DFT results

Compound & Symmetry & Case & Theory & Density of states within about 0.4 eV of the Fermi level [states/eV per atom] \\
\hline
Zr5In2Sn & I4/mcm, no. 140 & Ge_In, 1 out of 8 & HSE & 0.755 \\